DFT results

Lu3CuSiSe7 (P63), on the lattice of La3CuSiSe7; N12; computed band gap Eg: 1.9 eV
BeCdMg₄S₆ (P2/m); SCAN0; computed band gap Eg: 3.8 eV
BaSr2Li4 (Immm); r2SCAN; computed band gap Eg: 0.0 eV
B₄UW (Cmmm), (001)-plane biaxial strain: +3%; HSE06; computed band gap Eg: 0.0 eV
ferroelectric LiTaO3 (R3c), +1.12% shear strain between [0001] and [11-20]; LAK; computed band gap Eg: 4.5 eV [expt.: unstrained LiTaO3 (R3c): band gap = 4.7 eV]
C₃H₂₀N₄S₁₀ (Fmm2); r2SCAN+rVV10; computed band gap Eg: 1.7 eV
O₄Rb₂U (Cmmm); r2SCAN50; computed band gap Eg: 7.7 eV
Cd₂CuScTe₄ (I4̄2m), with the lattice vectors of CuCd₂GaTe₄; LDA; computed band gap Eg: 1.1 eV